{"formula": "pristine am-InGaZnO4 surface", "case": "C atom (in C2H8NSi; bonded to 3 H and N; C-N 1.48 Å) of reacted SiH3(NMe2) (split into C2H8NSi (on O and Zn) and H (on Ga)), adsorbate coverage of 0.86 per nm²", "xc": "r²SCAN ΔSCF on r²SCAN+rVV10 geometries", "remark": "not checked against measurements; one small patch, and a learned potential made the glass; other products may be lower", "core-level C 1s binding-energy shift (relative to C bonded to 3 H and N in gaseous SiH3(NMe2)) [eV]": 0.54, "initial-state part of the C 1s shift (relative to C bonded to 3 H and N in gaseous SiH3(NMe2)) [eV]": 1.91, "final-state (screening) part of the C 1s shift (relative to C bonded to 3 H and N in gaseous SiH3(NMe2)) [eV]": -1.37}
{"formula": "gaseous Mo(EtCp)2H", "case": "name: bis(ethylcyclopentadienyl)hydridomolybdenum", "xc": "ωB97M-V//ωB97X-D3(BJ)", "remark": "not checked against measurements", "vertical ionization energy [eV]": 5.98, "EA_v [eV]": 0.45, "adiabatic electron affinity Eea [eV]": 0.61, "E(neutral) − E(anion) at the anion's equilibrium geometry [eV]": 0.68}
{"formula": "unsupported (011) nanosheet comprising 8 cationic layers of orthorhombic Pca21-HfO2", "case": "polarized along c, with F⁻ adsorbates on the positive surface and fluorine substituted for oxygen on the negative, each at a coverage of 1 per 37 Å²", "xc": "HSE06 on r²SCAN+rVV10 geometries", "remark": "this method missed its lab check; the k-mesh can miss a band edge", "E_vac − E_VBM(bulk) at the positive polar surface [eV]": 9.58, "bulk-referenced IP on the negative side of the polarization [eV]": 7.34}
{"formula": "ruthenium", "sg": "Fm-3m, cubic", "case": "under uniaxial tension along [111], all other stress components relaxed", "xc": "RPBE", "remark": "past the first instability in r2SCAN", "true tensile stress σ at ε = 20% [GPa]": 46.0, "true tensile stress σ at ε = 22.5% [GPa]": 45.1, "true tensile stress σ at ε = 25% [GPa]": 43.7}